Computed values

DFT (r2SCAN) run on orthorhombic SrMoFe (space group No. 74) finished: theoretical density = 6.44 g cm⁻³, energy above the convex hull of competing phases = 715 meV per atom, crystal binding energy relative to isolated atoms = 3.31 eV atom⁻¹, DOS at E_F = 0.79 per eV per atom
DFT (r2SCAN) run on monoclinic Mg5Rh(CN2)6 (space group No. 12) finished: theoretical density = 2.95 g cm⁻³, crystal binding energy relative to isolated atoms = 5.43 eV atom⁻¹
DFT (r2SCAN) run on tetragonal BaZnO (space group No. 129) finished: theoretical density = 6.31 g cm⁻³, energy above the convex hull of competing phases = 42 meV per atom, crystal binding energy relative to isolated atoms = 3.94 eV atom⁻¹, DOS at E_F = 0.11 per eV per atom
DFT (r2SCAN) run on triclinic BaAl2ZrO6 (space group No. 2) finished: theoretical density = 4.45 g cm⁻³, energy above the convex hull of competing phases = 32 meV per atom, crystal binding energy relative to isolated atoms = 6.62 eV atom⁻¹